Crystal; Symmetry; Case; Theory; Remark; Result; observed
strontiofluorite (strontium fluoride); -; -; HSE06+BSE; -; "ground-state direct-exciton binding energy 1.368 eV; E_opt (first bright exciton) 7.717 eV; RI at 589 nm (incl. excitons) 1.564"; refractive index = 1.442 (C1, at 589 nm)
indium vanadate (InVO4); I4_1/a; -; HSE06+BSE; -; "ground-state direct-exciton binding energy 0.509 eV; spectral reflectance at 589 nm 17.41 %; index of refraction at 589 nm 2.432"; -
AcHClI; R3m; -; HSE06+BSE; -; "ground-state direct-exciton binding energy 0.521 eV; E_opt (first bright exciton) 4.445 eV; RI at 589 nm (incl. excitons) 2.239"; -
K2TaNbO6; R3m; 1 + 1 superlattice; HSE06+BSE; -; "ground-state direct-exciton binding energy 0.517 eV; spectral reflectance at 589 nm 16.39 %; index of refraction at 589 nm 2.361"; KTa0.5Nb0.5O3 (alloy): refractive index = 2.275 (film, at 488 nm)
LaCmBr6; P-6; -; HSE06+BSE; doubtful; "ground-state direct-exciton binding energy 0.792 eV; E_opt (first bright exciton) 3.782 eV; RI at 589 nm (incl. excitons) 2.160"; -
NbGaSrBaO6; R-3m; 2 + 2 superlattice; HSE06+BSE; -; "ground-state direct-exciton binding energy 0.816 eV; RI at 589 nm (incl. excitons) 2.231"; -
ScGaNb2O8; P-1; 2 + 2 superlattice; HSE06+BSE; -; "ground-state direct-exciton binding energy 0.549 eV; E_opt (first bright exciton) 4.477 eV; RI at 589 nm (incl. excitons) 2.334"; -
yttrium tantalate (YTaO4); Cmc2_1; -; G0W0+BSE; -; "ground-state direct-exciton binding energy 0.589 eV; E_opt (first bright exciton) 5.226 eV; RI at 589 nm (incl. excitons) 2.163"; -